First-principles data

Pd_3/SiO₂(101) (α-cristobalite, 2.4 OSiMe3 nm⁻², 2.4 OH nm⁻²); r2SCAN+rVV10 (remark: this method missed its lab check; reactions weren't searched for, so a lower one may exist); relative energy of the surface-bond-cleaving geometry versus the lowest-lying intact geometry -0.61 eV